* CsK4CuO2Se (P4/mmm), uniaxial [001] strain of +1.5%: mBEEF energy relative to the unstrained cell 1.090 meV/atom, uniaxial stress, positive in tension 0.698 GPa
* TiIr (Cmmm): DFT-PBEsol electron-phonon coupling constant λ 0.511, electrons' mean free path at 300 K 4.839 nm